DFT results

crystal, space group, system, theory, remark, result
interstitial Re in amorphous Ru70Ta30, -, "inserted into the largest voids, then relaxed, average over sites", r2SCAN, a learned potential made the glass, "net Bader charge on Re in the relaxed resting position -0.23 e; Re Bader volume at the local minimum 16.4 Å³; local moment on the Re atom at its resting site 0 μ_B; d_min(Re–X) at rest, X = any neighbouring atom 2.50 Å"
one Re atom on free-standing monolayer 1H-MoSe2 with one Se vacancy in the upper face, -, where it lands from below, r2SCAN+rVV10, -, q_Bader(Re) 0.48 e; site-projected moment of Re (Hirshfeld scheme) 4.79 μ_B; total spin moment M_tot 7 μ_B; minimum Re–Se distance 2.61 Å
TiSi2, "Cmcm, no. 63", "silicon-site rhenium (Re_Si), energetically preferred site among the inequivalent ones", r2SCAN, -, Re Bader charge -0.84 e; Re magnetic moment 0 μ_B; V_rel 5.5 Å³; minimum Re-Si distance 2.50 Å; minimum Re-Ti distance 2.55 Å
Re adatom on a free-standing 1H-WS2 monolayer with a nearest-neighbour S divacancy in the top layer, -, adsorption site on approach from below, r2SCAN+rVV10, -, q_Bader(Re) 0.73 e; site-projected moment of Re (Hirshfeld scheme) 0.07 μ_B; total spin moment M_tot 1 μ_B; minimum Re–W distance 2.21 Å; minimum Re–S distance 2.25 Å
Mo3Si, "Pm-3n, no. 223", molybdenum-site rhenium (Re_Mo), r2SCAN, -, Re Bader charge -0.55 e; Re magnetic moment 0 μ_B; V_rel -0.8 Å³; minimum Re-Mo distance 2.46 Å; minimum Re-Si distance 2.72 Å
W2C, P-31m, interstitial Re, r2SCAN, -, Re Bader charge 0.17 e; Re magnetic moment 0 μ_B; V_rel 16.1 Å³; minimum Re-C distance 2.14 Å; minimum Re-W distance 2.38 Å
OsAl, Pm-3m, "Re migration by the vacancy mechanism, starting from Re on Os's site and a vacancy of Os, whose lowest pair has Re moved to Al's site", r2SCAN, -, "Bader charge on Re in the most stable configuration 0.01 e; Re magnetic moment in the lowest-energy configuration 0 μ_B; defect-induced volume change upon relaxation, lowest-energy state 2.0 Å³; minimum Re-Os distance in the ground state 2.50 Å; minimum Re-Al distance in the ground state 2.69 Å"
Ni3Si, Pm-3m, "added Re atom, having taken the site of one Ni, which it pushed off", r2SCAN, -, Re Bader charge 0.06 e; Re magnetic moment 0.55 μ_B; V_rel 24.4 Å³; minimum Re-Ni distance 2.52 Å; minimum Re-Si distance 2.57 Å
MoSi2, I4/mmm, "cleavage through a sheet of Re on Mo sites in the (001) plane, C11b structure, 2.44 Re per nm² or 1 per 4 primitive cells of the plane, neutral cell, cut between atomic planes 1.33 Å apart, with Si outermost on both sides, with Re in the crystal before cleaving", r2SCAN, -, Re Bader charge -0.76 e; minimum Re-Si distance 2.609 Å; expansion perpendicular to the sheet -0.04 Å
IrO2, "P42/mnm, no. 136", "one extra Re atom, kick-out configuration on an Ir site", r2SCAN, -, Re Bader charge 2.33 e; Re magnetic moment 0.74 μ_B; V_rel 15.7 Å³; minimum Re-O distance 1.88 Å; minimum Re-Ir distance 2.41 Å